Computed values

compound; system; theory; remark; result
crystalline MoOs on amorphous Al2O3; -; r2SCAN meta-GGA; "a learned potential made the glass; this method failed its lab check"; effective work function 4.549 eV
Ta2Co on 3C-SiC(001); -; r2SCAN meta-GGA; -; interfacial energy 1.92 J m-2
Rb2S(110) (Fm-3m)/Sr3GaN3(10-11) (P63/m) heterojunction; -; r2SCAN+rVV10 with HSE06 band edges; -; "valence-band edge of the film above that of the substrate -1.15 eV; conduction-band edge of the film above that of the substrate 0.39 eV"
InGaAs2(001)–Pd2Ge interface; -; r2SCAN with HSE06 band edges; "this method failed a lab check: a barrier's change between two contacts on one III–V crystal; this method failed a lab check: a barrier's change between two nitrides or other such compounds on Si or Ge"; "Schottky barrier Φn -0.02 eV; Schottky barrier Φp 0.54 eV"
CuSe2(101) (Pnnm) deposited on KCl(100) (Fm-3m); -; r2SCAN+rVV10; this method failed a lab check: work of separation; ideal work of separation 0.26 J m-2
bilayer with GaTe on top of ZrS3; -; r2SCAN+rVV10 with HSE06 band edges; this method failed a lab check: barrier for holes; valence-band edge of the bottom layer above that of the top layer -0.910 eV
H as an interstitial at the interface of CoSi2(001) on Si(001), with half a plane of Co; 1.69×10¹⁴ per cm²; r2SCAN meta-GGA; "an idealized interface; this method failed its lab check"; "barrier height for electrons (ΦB,n) 0.55 eV; ΦBp 0.23 eV"
interface between Al3Sc(111) and Ta-terminated TaN(0001) (ε-TaN type); -; r2SCAN+rVV10; this method failed its lab check; "ideal work of separation 4.51 J m-2; Wad (capped at 2γ_metal) 3.00 J m-2; Young contact angle θY 0 deg"